[r2SCAN] a-InGaZnO4 (cooling rate 270 K/ps), O atom (bonded to 2 Ga and 2 Zn; 3.63 Å from the defect) at interstitial H (charge -1; as a hydroxyl; nearest metals Zn at 2.4 Å, Zn at 2.5 Å, In at 2.7 Å, In at 2.8 Å and Ga at 3.2 Å) (remark: not checked against measurements; a learned potential made the glass; metals trap two of the electrons, and in HSE06 such forms are almost never as stable as charge +1; without the cell's charged background, about 0.2 eV higher per unit of positive charge; with the core hole its sign may differ): O 1s binding energy shift in the initial-state approximation, relative to the O mean in the pristine film = 0.18 eV, initial-state O 1s core-level binding energy shift relative to the same atom in the defect-free structure = 0.13 eV